Computed values

GGA-PBE run on ordered Ga₀.₇₅Al₀.₂₅Sb (space group Cm, No. 8) (remark: doubtful: it includes the strain energy of another functional's geometry) finished: heat of formation = -0.16 eV per atom
DFT-LDA run on zirconium tungsten sulfide (ZrWS₄) (space group P6̄m2, No. 187) (remark: doubtful) finished: density of states within about 0.4 eV of the Fermi energy = 0.197 states/eV per atom